Computed values

N vacancy with 2 F atoms added near the interface between SiO2 and the polar faces of GaN, 1.3 Å into the GaN from interface 1, the Ga face, (0001), of GaN against SiO2; HSE (remark: one site in one model; the defect moves or rebonds away from this site; includes a wider rearrangement of the stack; a lower state of another sort isn't counted; its rebonding leaves an atom further out short of a bond; not checked against measurements); energy gained on binding 2 isolated fluorine atoms, Fermi level at the VBM of GaN: 5.31 eV; E_bind (positive = bound) referenced to 2 F atoms in vacuum, EF = (E_VBM + E_CBM)/2 of GaN: 8.52 eV